DFT results

compound  symmetry  system  theory  E(ε) − E(0) [meV atom⁻¹]  average in-plane normal stress (+ tensile, − compressive) [GPa]
ordered In0.25Ga0.75As0.5Sb0.5  R3m, #160  +3% biaxial strain in (11-20), no Poisson relaxation  PET-OMat-S (machine-learned potential)  16.63  2.923